Calculated properties

According to hybrid DFT (HSE06), the (100) surface of Bi14Mo5O36 in C2 (ending in O over Bi, from the bulk band edges) has an ionization potential (IP) of 6.89 eV. According to hybrid DFT (HSE06), CoY3O6 (110) in Cmc2_1 (O termination above Y, from the bulk band edges) has an ionization potential (IP) of 5.97 eV. According to DFT (r2SCAN), ordered Ga0.75Al0.25N (011) in Pm (Ga2N2 termination above GaAlN2, from the bulk band edges) has an ionization potential (IP) of 6.02 eV. At the DFT (r2SCAN) level, MnMg6S8 (100) in Fm-3m (Mg2MnS4 termination above S, from the bulk band edges) shows an ionization potential (IP) of 5.93 eV. At the hybrid DFT (HSE06) level, the (010) surface of Al2Ge2O7 in P21/c (ending in 2 O over Al, from the bulk band edges) shows an ionization potential (IP) of 9.13 eV. At the hybrid DFT (HSE06) level, the (111) surface of PbSe2 in Pa-3 (ending in half a plane of Pb over Se, from the bulk band edges) shows an ionization potential (IP) of 3.66 eV. At the hybrid DFT (HSE06) level, Ni2MgO4 (101) in I4_1/a (half a layer of Ni termination above Mg, from the bulk band edges) shows an ionization potential (IP) of 4.83 eV. At the DFT (r2SCAN) level, alpha-RuP4 (001) (half a layer of P termination above P, from the bulk band edges) shows an ionization potential (IP) of 5.39 eV. At the DFT (r2SCAN) level, AgSiF5 (010) in C2/c (2 F termination above Ag, from the bulk band edges) shows an ionization potential (IP) of 7.31 eV. According to hybrid DFT (HSE06), Ca4PNSe (010) in Cmcm (Ca termination above Ca and PSe, from the bulk band edges) has an ionization potential (IP) of 3.54 eV. According to r2SCAN+U, CoCuF4 (110) in Cmmm (F termination above Co, from the bulk band edges) has an ionization potential (IP) of 6.96 eV. At the r2SCAN+U level, the (110) surface of NiSeO3 in Pnma (ending in half a plane of Se2O2 over O, from the bulk band edges) shows an ionization potential (IP) of 6.87 eV.